At the GGA-PBEsol level, the band of the Hf-O stretch of OH bonded to Hf (mixed with the Ti-O stretch of O bonded to C, Hf and Ti; Hf-O stretch of O bonded to Hf and Ti; 2 modes per cell) at the reacting site after the step Hf-O-H* + Ti(OMe)4 → Hf-O-Ti(OMe)3* + MeOH (earlier: HfCl4 binds at O-H and loses Cl as HCl, then H2O replaces the grafted group's Cl with OH, releasing HCl (three times)) on hydroxylated (101) face of α-cristobalite SiO₂ with 4.9 OH nm⁻² present as single silanols (computational cell 1.6 nm² in area) (remark: the product may have lower forms) shows a mean length of the stretching bonds of 2.058 Å.